Calculated properties

1. PtSSe/HfS$_{2}$ heterobilayer, PtSSe top layer (Se-Pt-S from below) offset by 7/12 of the cell's long diagonal from AbC CaB stacking, ABC notation read from the bottom, anion planes capitalized, common strained lattice, AbC AbC reached at 1/3: r2SCAN+rVV10 (remark: not checked against measurements) ΔE$_{stack}$ vs. AbC AbC 16.89 meV per unit cell, vertical separation between the closest atomic planes of neighboring layers 3.217 Å, electrostatic potential difference (vacuum above minus vacuum below) -703.4 mV
2. an antiparallel bilayer of GaSe-type InS sliding from AbbA BaaB to AbbA CbbC stacking, sites lettered from the bottom, anions in capitals: r2SCAN+rVV10 (remark: not checked against measurements) interlayer binding energy (in AbbA BaaB stacking) 15.19 meV/Å², sliding barrier per unit cell out of AbbA BaaB stacking 21.17 meV per unit cell, sliding barrier per area (out of AbbA BaaB stacking) 1.644 meV/Å², activation energy for sliding out of the AbbA CbbC stacking 16.27 meV per unit cell, peak interlayer shear stress (out of AbbA BaaB stacking) 343 MPa
3. the gas-phase silylation SiH(N(CH3)2)3 + Si2H6 → CH3N(CH3)SiH(SiH3)N(CH3)CH3 + SiH3N(CH3)2: PW6B95-D3(BJ)//ωB97X-D3(BJ) (remark: not checked against measurements) enthalpy of reaction at 298 K 31.9 kJ/mol
4. a-InGaO (In:Ga = 2:1), Ga atom (neighbours O at 1.87, 1.90, 1.93 and 2.06 Å; H at 1.75 Å; nearest metal In at 3.17 Å; 1.75 Å from the defect) at an O vacancy holding two H (charge +2; as one H on metal and a hydroxyl; the missing O was bonded to 1 In and 2 Ga; nearest metals Ga at 1.8 Å, Ga at 2.0 Å, In at 2.6 Å, In at 3.3 Å and In at 3.3 Å): LAK on r2SCAN geometries (remark: such values missed their lab check; a learned potential made the glass; includes a lasting rearrangement of the glass) gallium-71 quadrupolar coupling C_Q 23.4 MHz, electric-field-gradient (EFG) asymmetry η 0.64
5. monoclinic HfO$_{2}$, Si$_{\mathrm{Hf}}$–C$_{\mathrm{O}}$ pair, on O bonded to 4 Hf at 2.20 Å on average, magnetization 1 μB per cell at charge -1 and 0 μB per cell at charge -2: HISS (remark: one charge is never the lowest (negative U); the host also self-traps holes; such values missed their lab check) vertical emission energy for recombination of a valence band hole with the defect in charge state -2 2.95 eV, vertical valence-band-to-defect transition energy, initial charge -1 5.25 eV
6. Co$_{2}$MoB$_{4}$ [Immm], (001) single crystal, transport along [100], fully diffuse surface scattering (p = 0): r2SCAN + a Boltzmann size-effect model (remark: not checked against measurements; its bulk resistivity comes from a calculation that missed its lab check) thin-film resistivity at 295 K and 5 nm thickness 21.0 μΩ·cm, thin-film resistivity at 295 K and 10 nm thickness 16.3 μΩ·cm, thin-film resistivity at 295 K and 20 nm thickness 13.5 μΩ·cm
7. gaseous Cr(C6H6)(CO)3, name: (benzene)tricarbonylchromium: B2GP-PLYP-D3(BJ)//ωB97X-D3(BJ) (remark: not checked against measurements; the double hybrid and the other functionals disagree) vertical ionisation energy (VIE) 8.15 eV, adiabatic ionisation energy 8.03 eV
8. gaseous MgCp(NHMe), name: (cyclopentadienyl)(methylamido)magnesium: G0W0@ωB97X-D3(BJ)//ωB97X-D3(BJ) (remark: not checked against measurements) ionization energy of occupied level 2, counted from the highest, degenerate levels grouped 9.0 eV, ionization energy of occupied level 3, counted from the highest, degenerate levels grouped 11.0 eV, ionization energy of occupied level 4, counted from the highest, degenerate levels grouped 13.2 eV, ionization energy of occupied level 5, counted from the highest, degenerate levels grouped 13.8 eV, ionization energy of occupied level 6, counted from the highest, degenerate levels grouped 13.9 eV, ionization energy of occupied level 7, counted from the highest, degenerate levels grouped 15.0 eV
9. layered hexagonal GaN co-doped with 16.7 cat% Zn and 16.7 cat% Zr, held flat, epitaxially strained to the (0001) plane of the wurtzite phase at -2% biaxial strain, single Ga$_{32}$Zn$_{8}$Zr$_{8}$N$_{48}$ SQS: DFT-PBEsol (remark: not checked against measurements) film energy relative to the wurtzite-type film 433.8 meV per formula unit
10. Cl in place of Co at the CoSi(001) (B20)/Ru(0001) coincidence interface, on the Co site 0.7 Å from the interface, 1 solute atom per 0.96 nm², 5:15 surface cell match, 11.6° rotation, Ru strained by 2.5% and -1.4%: DFT-r2SCAN (remark: not checked against measurements; an idealized interface, with no sites tried inside the Ru; r2SCAN probably overstates its magnetism; may not be fully relaxed; the host has moments that may be an artifact; the interface was relaxed in a higher electronic state) segregation energy from substitutional solution in the CoSi bulk (negative when the solute is bound) -2.55 eV
11. reaction Ru(C6H6)(chd)* → Ru(cyclo[CCHCHCHCHCH])(chd)* + H* on Ru(10-15) precovered with 5.9 O per nm², 1.69 nm² cell, chd: 1,3-cyclohexadiene: rev-vdW-DF2 (remark: this method missed its lab check on clean surfaces' barriers; the layer rearranges into a higher form than its reference, and a lower one may exist; an adsorbate's ring lies on the surface, and has nearly left its metal; the search may have missed a lower arrangement of the layer) activation energy (E$_{a}$) relative to the adsorbed reactant state 0.52 eV
12. GaN(0001) surface with 3/4 ML NH$_{2}$ and 1/4 ML NH$_{3}$ atop Ga, after substitution of Br for 1.0 NH$_{2}$ per nm², reaction NH2(surface) + 1/2 Br2(g) → Br(surface) + 1/2 N2(g) + H2(g), 1.05 nm² slab cell: RPBE//r2SCAN+rVV10 (remark: not checked against measurements; the polar slab has an unscreened field) coverage-averaged reaction energy, 0 → this coverage -0.80 eV
13. Tl-doped Si$_{3}$Ge (P-4m2, 6.25% of Ge sites substituted, 7.5×10²⁰ cm⁻³), periodically doped ordered alloy, neutral impurities, r2SCAN cell parameters from before doping, excluding SOC: HSE06 on r2SCAN geometries (remark: this method missed its lab check) optical (conductivity) effective mass of holes 0.351 m_0, unscreened Drude plasma energy 1.72 eV
14. Mo(110) surface with a 1/2 ML (2×1) oxygen overlayer in threefold sites, Hf atom (in C12H30HfN3; bonded to 3 N, and to 2 O of the surface) of reacted Hf(NEt2)4 (split into C12H30HfN3 (on O) and C4H10N (on Mo)), surface coverage 0.55 nm⁻²: PBEsol ΔSCF on r2SCAN+rVV10 geometries (remark: its lab check passed, but had no case like this; its calibration, in a metal, may not carry over; other products may be lower; less sure for a transition metal in a compound) Hf 4f7/2 binding energy (referenced to the Fermi level, calibrated to one measured line) 15.40 eV
15. splitting of the B–O bond of B(OH)$_{2}$-OSi(OH)$_{3}$ (a molecular model of borosilicate glass) on reaction with HF in water, 6 additional explicit H₂O, etchant at 1 mol L⁻¹, associative reaction path: ωB97M-V/SMD//B3LYP-D4 (remark: this method missed its lab check) electronic energy of the entrance-channel complex relative to the separated-reactant asymptote -58.7 kJ/mol, electronic energy of the first transition state (B–F bond formation with hydrogen transfer) with respect to the isolated reactants -41.8 kJ/mol, electronic energy ΔE of the first intermediate (an adduct) with the separated reactants as zero -71.1 kJ/mol, ΔE(TS2, H transfer) relative to separated reactants -46.1 kJ/mol, electronic energy of the second intermediate (adduct) relative to the isolated reactants -54.0 kJ/mol, electronic energy of TS3 (B-O bond cleavage) relative to the separated reactants -45.2 kJ/mol
16. ordered Ga$_{0.125}$Al$_{0.875}$N [Cm], Mn$_{\mathrm{i}}$, alloy with ordered site occupancies: DD-RSH-CAM (remark: a lower state may be missing; a charge may not be stable; this method missed its lab check) highest stable charge state 4 e
17. clean cobalt (0001) surface, reaction NMe2* + H* → HNMe2 (ligand's removal by adsorbed hydrogen; following HNMe2 → NMe2* + H*), in-plane supercell area 0.84 nm²: r2SCAN+rVV10 (remark: not checked against measurements) E$_{act}$ 1.24 eV, activation energy of the reverse reaction starting from the adsorbed products 1.15 eV, E$_{a}$,overall incl. desorption (largest energy increase from any state to a later one) 1.31 eV
18. [GeOF$_{2}$]²⁻ dissolved in water, singlet trigonal-pyramidal species: B3LYP-D4/C-PCM with 12 explicit outer waters average bond distance r(Ge–F) 1.973 Å, average Ge=O bond length 1.781 Å, number of solute–outer water hydrogen bonds with the solute as donor 0.00, hydrogen-bond number N$_{HB}$ (donor: outer waters, acceptor: solute) 6
19. NiAl [Pm-3m], randomly placed V atoms on Al sites, 11.8 per 100 lattice sites, or 24% of the Al sites, begun with parallel moments, atoms at rest, averaged over directions: LDA + Kubo-Greenwood on PBEsol geometries spin-resolved residual resistivity for spin aligned with the starting magnetization 250 μΩ·cm, residual resistivity ρ_↓ of the spin channel antiparallel to the initial magnetic moments 230 μΩ·cm
20. iodine-passivated Si(100)-2×1 surface with one iodine atom on each dimer atom, etch step (*Si)2(*SiI)SiI + HF(g) → (*Si)2(*SiI)SiF + HI(g) (HF replacing I), A$_{cell}$ = 1.18 nm²: HSE06-D3(BJ)//r2SCAN+rVV10 with a ωB97M-V cluster correction (remark: r2SCAN+rVV10 missed its lab check on barriers; includes the strain of a crowded layer) reaction barrier measured from the adsorbed initial state 1.41 eV, transition-state energy relative to the separated reactants 1.22 eV, reverse barrier height measured from the adsorbed product state 1.73 eV
21. PtAl2 [Fm-3m], Nb migration by the vacancy mechanism, on Al's site, paired with a vacancy of Al: optB86b-vdW on r2SCAN geometries (remark: not checked against measurements) binding energy of the solute–vacancy pair (positive values mean binding) 0.11 eV
22. F-covered Ag(100) at a coverage of 6.0 F atoms/nm², starting from the clean surface, reaction F(g) → F(surface), 1.33 nm² slab cell: r2SCAN+rVV10 (remark: this method missed its lab check) coverage-averaged reaction energy, 0 → this coverage -3.85 eV
23. calcium-doped HfO$_{2}$ in the polar Pca2_1 phase, Ca on 6.25% of cation sites with compensating V_O on 3.12% of O sites, in-plane lattice fixed to the polar phase's (001) plane at -2% biaxial strain, most stable orientation of this phase, one Hf$_{30}$Ca$_{2}$O$_{62}$ special quasirandom structure: DFT-PBEsol (remark: not checked against measurements) energy referenced to the polar Pca21 film -24.0 meV per formula unit
24. monoclinic ZrO$_{2}$ [P2$_{1}$/c], migration of the Co interstitial, path: the lowest for long-range travel within one plane, charge +3: DFT-HSE06 (remark: a change of spin could lower the barrier; not checked against measurements) activation energy for migration 2.99 eV
25. AlTa$_{2}$C [P6$_{3}$/mmc], migration of the Au interstitial: optB86b-vdW on r2SCAN geometries (remark: not checked against measurements) E$_{m}$ in the (001) plane 0.35 eV, upper bound on the migration barrier for three-dimensional diffusion 11.31 eV, highest saddle-point energy along the Au diffusion path relative to bulk Au 1.62 eV
26. aqueous-phase hydrolysis of the Si-C linkage by H$_{3}$O⁺ in the Si(CH$_{3}$)(OH)$_{2}$-CH$_{3}$ cluster representing a low-κ organosilicate dielectric, 3 extra explicit H2O, [etchant] = 1 M, dissociative mechanism: r2SCAN-D4/SMD//B3LYP-D4 (remark: this method missed its lab check; probably too high, as the hydronium must stay beside the bond) Gibbs free energy of the reactant complex relative to the separated reactants at 25 °C 22.2 kJ/mol, Gibbs energy of the first transition state relative to the separated reactants (Si-C breaks and H transfer, 25 °C) 144.8 kJ/mol, G(intermediate) − G(separated reactants) at 25 °C (bond cleaved, no new bond in its place) 97.7 kJ/mol, product-complex free energy at 25 °C, referenced to the free reactants -59.8 kJ/mol
27. hydroxylated alpha-phase Al$_{2}$O$_{3}$(0001) carrying 5.1 on-top OH and 5.1 bridging OH per nm², etch step *Al + *OH + HI(g) → *Al-I + H2O(g) (HI turning OH into H2O), A$_{cell}$ = 1.37 nm²: r2SCAN+rVV10 (remark: the saddle covers only a later part of the step; the saddle may be that of another motion) computed band gap of the thin slab at the transition state, including surface states 4.46 eV
28. luzonite Ga3AlAs4 [P-43m], Y on Al's site, an ordered alloy: r2SCAN with HSE06 band edges only thermodynamically stable charge state 0.00 e
29. a single W adatom on Cu(100) with Ir in a quarter of its top layer: r2SCAN+rVV10 (remark: a lower site may have been missed; the adatom is metastable, as it's lower once it enters or rearranges the surface; the adatom is partly embedded, or the surface buckles under it; probably depends on the cell's size; the added element's arrangement is assumed) energy change for site exchange with a surface atom -1.911 eV
30. wurtzite ZnO [P63mc], interstitial Fe, charge +3, 5 unpaired electrons: DFT-r2SCAN d$_{NN}$(Fe–Zn) 2.60 Å, bond-stretching force constant k between Fe and its nearest Zn neighbor 4.3 eV/Å²
31. F⁻ attack on B(OH)$_{2}$–OSi(OH)$_{3}$ with B–O bond rupture in water (molecular model of borosilicate glass), +1 explicit H2O, [etchant] = 1 M, associative route: DLPNO-CCSD(T)/CBS//B3LYP-D4 plus ωB97M-V/SMD solvation (remark: this method missed its lab check; the change with temperature is unreliable; with so few waters the barrier may be far off) log10(k$_{Eyring}$/s⁻¹) per bond at 80 °C with 1 mol/L etchant 1.2
32. SnS-type Janus monolayer PbGeTe$_{2}$ having Ge–Te atoms on the top face and Pb–Te atoms on the bottom face, structural relaxation initialized in a polar state: DFT-PBEsol (remark: not checked against measurements) armchair lattice constant 4.531 Å, zigzag-direction cell parameter 4.368 Å, thickness measured from the bottom atomic plane to the top atomic plane 3.09 Å, ferroelectric displacement of the metal atoms in the armchair direction 0.241 Å, in-plane 2D polarization 221 pC/m, ΔV (vacuum above minus vacuum below) -0.587 V